DFT results

* interstitial C impurity in the Σ23 (5 -14 3)/(-5 -13 6) asymmetric boundary of bcc Mo, misorientation angle 40.5°, 82 sites prescreened with a machine-learned potential, this one at rank 43 from the most stable, 0.66 solute atoms per square nanometre: PBEsol (remark: not checked against measurements) segregation energy relative to the most stable bulk Mo site (negative = bound) -1.17 eV